an α-In2Se3-type monolayer of In2Se3 (at -1% biaxial strain, uniform polarization reversal at fixed lattice, starting with the fourfold metal below and sixfold above, s is the path length over all atoms) was studied in r2SCAN+rVV10 (remark: not checked against measurements), where its height of the middle anion above the metals' mean at s = 1.9 Å equals 0.14 Å, its height of the middle anion above the metals' mean at s = 2.21 Å equals 0.07 Å and its height of the middle anion above the metals' mean at s = 2.53 Å equals 0.00 Å.